DFT results

Ti$_{2}$NbGe$_{2}$ in P4/mbm, #127, (100) slab, 13.6 Å thin film
functional: HSEsol
calculated band gap: 0.0 eV

In$_{2}$Se in Cmcm, #63, (001) slab, 15.0 Å thin film
functional: HSE06
calculated band gap: 0.0 eV

Ta$_{6}$Ru$_{7}$ in R$\bar{3}$m, #166, (10$\bar{1}$1) slab, 8.7 Å thin film
functional: HSE06
calculated band gap: 0.0 eV

MnPdS2 in R-3m, (10-10) surface, 5.4 Å film
functional: HSE06
calculated band gap: 0.0 eV

TiGeO$_{4}$ in C2/m, #12, (110) slab, 10.5 Å thin film
functional: PBEsol+U
calculated band gap: 2.9 eV

CsAuTe, (001) film, about 14 Å thick
functional: HSE12s
calculated band gap: 1.8 eV

Hf$_{2}$AlSi$_{2}$ in Immm, #71, (100) slab, 5.7 Å thin film
functional: LDA
calculated band gap: 0.0 eV

RhCo$_{3}$Ni$_{2}$ in P3m1, #156
functional: PBEsol+SOC
calculated band gap: 0.0 eV